Crystal; Space group; System; Theory; Remark; Formation energy E_f [eV]
ScGa2Al3N6 (scandium gallium aluminum nitride); Cm, #8; neutral vacant nitrogen site (VN) (site 2 of 6), vs. pure elements, 36 atoms/cell; r²SCAN+rVV10; doubtful; 5.03
Mn-Fe-Ni compound MnFeNi; I4mm, #107; neutral vacant manganese site (VMn), vs. pure elements, 54 atoms/cell; GGA-PBE; -; 1.41
Co3NiSi4 (cobalt nickel silicide); R3, #146; neutral vacant silicon site (VSi) (next to 6 Co, 1 Ni and 6 Si), vs. pure elements, 32 atoms/cell; MACE-MPA-0 (machine-learned potential); -; 1.46
ordered W0.25Mo0.75S2; Pmm2, #25; neutral vacant molybdenum site (VMo) (site 3 of 3), vs. pure elements, 24 atoms/cell; MACE-MPA-0+D3(BJ) (machine-learned potential); -; 5.62
platinum(II) sulfide (PtS); P42/mmc, #131; neutral copper interstitial (Cu_i), -1% biaxial (001) strain, 32-atom supercell, Pt-rich conditions; GGA-PBEsol; -; 1.49
Mg-Sc compound MgSc7; P-6m2, #187; neutral vacant scandium site (VSc) (site 3 of 3), Sc-rich environment, 24 atoms per supercell; r²SCAN; -; 1.97
WNbSe3Te; P3m1, #156; neutral vacant tellurium site (VTe), vs. pure elements, 24 atoms/cell; rev-vdW-DF2; -; 2.58
AuCuSn2; P-6m2; neutral Au-on-Sn antisite (next to 3 Au and 3 Cu), 32-atom cell, from the pure elements; GGA-PBE; doubtful: it includes the strain energy of another functional's geometry; 0.44
D0c AlPt3; -; neutral vacant platinum site (VPt) (site 1 of 2), Pt-rich environment, 32 atoms per supercell; GGA-PBEsol; -; 2.05
Si6CGe5; P3m1, #156; neutral vacant silicon site (VSi) (site 6 of 6), vs. pure elements, 36 atoms/cell; GGA-PBE; -; 2.76
GaAlP2; P3m1; neutral Al vacancy, 36-atom cell, from the pure elements; GGA-PBE; doubtful: it includes the strain energy of another functional's geometry; 4.69
MgSn2O3 (magnesium tin oxide); P21/m, #11; neutral magnesium antisite on the tin site (MgSn) (site 1 of 2), vs. pure elements, 24 atoms/cell; PBE+D3(BJ); -; -1.93